Computed values

r2SCAN+rVV10 shifted to the HSE06 gap run on Rb3AgS2 in R-3c, no. 167 finished: index of refraction at 589 nm for light polarized perpendicular to the c-axis = 1.87, nc(589 nm) = 2.09
r2SCAN shifted to the HSE06 gap run on Ga(SH)S in Pna21 finished: index of refraction along a at a wavelength of 589 nm = 2.19, index of refraction along b at a wavelength of 589 nm = 2.21, nc(589 nm) = 2.24